DFT results

When Sc5InN6 (space group P2/m) is calculated with HSE06, the volume is 11.5 Å³ per atom. We ran SCAN on full-Heusler NbRu2Ga and found that its volume is 14.5 Å³ per atom. We ran r2SCAN+rVV10 on RuNiCuAl3 (space group Amm2) and found that its volume is 12.9 Å³ per atom. We ran PBEsol on Ge2Si3C2 (space group R3m) (at 4 GPa) and found that its volume is 14.2 Å³ per atom. We ran HSE06 on In5N2PAs2 (space group R3m) and found that its volume is 22.3 Å³ per atom. We ran r2SCAN on LiInTe2 (space group P3m1) and found that its volume is 30.0 Å³ per atom. When HgZn4S2Te3 (space group R3m) is calculated with Stillinger-Weber (force field), the volume is 25.7 Å³ per atom. When Zr2ScPt3Pd3In3 (space group Imm2) is calculated with r2SCAN, the volume is 17.8 Å³ per atom.